Simulation summary

O vacancy in the vicinity of the a-Al2O3/a-ZrO2 interface, d = 4.1 Å from interface 2 into a-ZrO2, local coordination 3 × Zr | HISS (remark: one site in one model; a metastable level in HSE06; the glass itself may hold the carrier; not converged with the cell's size; the same calculation in HSE06 missed its lab check) | Et − Ev (+1/0), a-ZrO2 4.97 eV
hydrogen interstitial near the heterointerface of an amorphous ZrO2 film on amorphous SiO2, amorphous SiO2 layer, 1.3 Å away from interface 1, bonded to 1 oxygen when the charge is +1 and to 1 silicon when it is -1 | HSE06 (remark: one site in one model; a metastable level; the H stays a proton, with its electrons on the stack's own atoms; its depth differs with its charge; this method missed its lab check) | Et − Ev (0/-1), a-ZrO2 2.26 eV | energy from the 0/-1 transition level up to the amorphous ZrO2 CBM 2.80 eV | Et − Ev (0/-1), a-SiO2 3.03 eV | energy from the 0/-1 transition level up to the amorphous SiO2 CBM 4.45 eV